Simulation summary

With r²SCAN, we obtain for Eu2Rh5B4 (space group #69) an unscreened plasma frequency of 2.52 eV, an rms band velocity at the Fermi level of 2.81 ×10⁵ m/s, a bulk resistivity × electron mean free path of 26.8 ×10⁻¹⁶ Ω m², an ωp,min of 2.34 eV, a largest intraband plasma frequency of 2.75 eV and a product of bulk resistivity and mean free path (ρ0λ) along the optimal axis of 24.7 ×10⁻¹⁶ Ω m².

Calculations on SrAuAl6 (space group P4/mmm) with r²SCAN yield an unscreened plasma frequency of 4.35 eV, an rms band velocity at the Fermi level of 8.14 ×10⁵ m/s, a bulk resistivity × electron mean free path of 22.8 ×10⁻¹⁶ Ω m², an ωp,min of 3.87 eV, a largest intraband plasma frequency of 4.57 eV and a product of bulk resistivity and mean free path (ρ0λ) along the optimal axis of 21.5 ×10⁻¹⁶ Ω m².

With r²SCAN, we obtain for Ca3PdGa3 (space group #12) an unscreened plasma frequency of 2.68 eV, an rms band velocity at the Fermi level of 3.52 ×10⁵ m/s, a bulk resistivity × electron mean free path of 26.4 ×10⁻¹⁶ Ω m², an ωp,min of 1.93 eV, a largest intraband plasma frequency of 3.43 eV and a product of bulk resistivity and mean free path (ρ0λ) along the optimal axis of 17.2 ×10⁻¹⁶ Ω m².

With r²SCAN, we obtain for SrGa2Ge2 (space group #164) an unscreened plasma frequency of 2.40 eV, an rms band velocity at the Fermi level of 5.98 ×10⁵ m/s, a bulk resistivity × electron mean free path of 54.7 ×10⁻¹⁶ Ω m², an ωp,min of 1.87 eV, a largest intraband plasma frequency of 2.63 eV and a product of bulk resistivity and mean free path (ρ0λ) along the optimal axis of 47.4 ×10⁻¹⁶ Ω m².

With r²SCAN, we obtain for MnPd6Ge (space group #123) an unscreened plasma frequency of 4.27 eV, an rms band velocity at the Fermi level of 3.93 ×10⁵ m/s, a bulk resistivity × electron mean free path of 12.5 ×10⁻¹⁶ Ω m², an ωp,min of 4.11 eV, a largest intraband plasma frequency of 4.57 eV and a product of bulk resistivity and mean free path (ρ0λ) along the optimal axis of 10.6 ×10⁻¹⁶ Ω m².

With r²SCAN, we obtain for ScHf4Zn5 (space group P4/mmm) an unscreened plasma frequency of 2.75 eV, an rms band velocity at the Fermi level of 3.36 ×10⁵ m/s, a bulk resistivity × electron mean free path of 25.3 ×10⁻¹⁶ Ω m², an ωp,min of 2.23 eV, a largest intraband plasma frequency of 2.97 eV and a product of bulk resistivity and mean free path (ρ0λ) along the optimal axis of 21.3 ×10⁻¹⁶ Ω m².

Calculations on La2Mg2Ru (space group C2/c) with r²SCAN yield an unscreened plasma frequency of 2.72 eV, an rms band velocity at the Fermi level of 2.87 ×10⁵ m/s, a bulk resistivity × electron mean free path of 20.8 ×10⁻¹⁶ Ω m², an ωp,min of 2.24 eV, a largest intraband plasma frequency of 3.21 eV and a product of bulk resistivity and mean free path (ρ0λ) along the optimal axis of 15.2 ×10⁻¹⁶ Ω m².

Calculations on Ca2Y4Sb3N2 (space group #139) with r2SCAN+rVV10 yield an unscreened plasma frequency of 1.81 eV, an rms band velocity at the Fermi level of 3.57 ×10⁵ m/s, a bulk resistivity × electron mean free path of 57.1 ×10⁻¹⁶ Ω m², an ωp,min of 0.30 eV, a largest intraband plasma frequency of 2.20 eV and a product of bulk resistivity and mean free path (ρ0λ) along the optimal axis of 38.4 ×10⁻¹⁶ Ω m².